Crystal & Case & experimental value & Method & Electron affinity χ [eV] \\
\hline
wurtzite zinc telluride & (10-10) surface plane, 3.7 Å film & ZnTe (zincblende, F-43m): electron affinity = 3.53 eV (300 K) & GGA-PBEsol & 3.18 \\
chalcopyrite beryllium silicon nitride & (110) surface plane, 5.8 Å film & - & rSCAN & 3.14 \\